Simulation summary

GGA-PBE gives Ta2Nb2MoWN6 (No. 174) a N(E) within ~0.4 eV of EF of 0.411 states/eV per atom.
rev-vdW-DF2 predicts that WTiMo2S8 (Pmm2) has a N(E) within ~0.4 eV of EF of 0.306 states/eV per atom.
r²SCAN predicts that Ru2CoPtSi8 (No. 99) has a N(E) within ~0.4 eV of EF of 0.398 states/eV per atom.
GGA-PBEsol predicts that Li2Ni3SbO8 (No. 166) ((0001) in-plane biaxial strain of +1.5%) has a N(E) within ~0.4 eV of EF of 0.407 states/eV per atom, a spin polarisation of the electronic states near the Fermi level of 87.70 %, a highest spin magnetic moment among all atomic sites of 0.735 μB, an energy difference ΔE with respect to the unstrained lattice of 2.860 meV per atom and a mean in-plane normal stress in the tension-positive convention of 3.314 GPa.
GGA-PBEsol gives Pb3ZrNb2O9 (No. 65) (+2.4% (001) biaxial strain, out-of-plane dimension fixed) a N(E) within ~0.4 eV of EF of 0.333 states/eV per atom, an energy difference ΔE with respect to the unstrained lattice of 20.17 meV per atom and a mean in-plane normal stress in the tension-positive convention of 9.239 GPa.
LDA gives delta-molybdenum mononitride (No. 186) a N(E) within ~0.4 eV of EF of 0.407 states/eV per atom.
rev-vdW-DF2 predicts that Si7C6Ge (No. 160) has a N(E) within ~0.4 eV of EF of 0.131 states/eV per atom.
GFN1-xTB (tight binding) gives Pt2SSe3 (No. 10) (remark: doubtful: this method may have relaxed the cell to another structure than the given one) a N(E) within ~0.4 eV of EF of 0.237 states/eV per atom and a ΔE vs. P21/m order of 64.59 meV per atom.
optB88-vdW gives Ta3Si3CGe5 (No. 156) a N(E) within ~0.4 eV of EF of 0.656 states/eV per atom.
RPBE predicts that TaSiC2 (No. 6) ((001) in-plane biaxial strain of +2%) has a N(E) within ~0.4 eV of EF of 0.274 states/eV per atom.
BLYP gives Ga6SbBi5 (No. 8) (-3% strain applied along the [010] axis) (remark: doubtful) a N(E) within ~0.4 eV of EF of 0.162 states/eV per atom and an energy difference ΔE with respect to the unstrained lattice of 4.763 meV per atom.
GGA-PBEsol predicts that FeGa2Te4 (No. 111) (at 3 gigapascals) has a N(E) within ~0.4 eV of EF of 0.477 states/eV per atom and a highest spin magnetic moment among all atomic sites of 2.845 μB.
GGA-PBE predicts that NiAs-type chromium monoantimonide (treated as non-magnetic) has a N(E) within ~0.4 eV of EF of 1.303 states/eV per atom and an energy relative to the FM-initialized state of 415.9 meV per Cr atom.
GGA-PBE predicts that TaMo2CuAl7 (Cm) has a N(E) within ~0.4 eV of EF of 0.418 states/eV per atom.
GGA-PBE gives Cd6S5Se (No. 164) (remark: doubtful) a N(E) within ~0.4 eV of EF of 0.084 states/eV per atom.
GGA-PBEsol predicts that TaNb5N6 (No. 189) ((0001) in-plane biaxial strain of -0.8%) has a N(E) within ~0.4 eV of EF of 0.192 states/eV per atom, an energy difference ΔE with respect to the unstrained lattice of 3.361 meV per atom and a mean in-plane normal stress in the tension-positive convention of -6.210 GPa.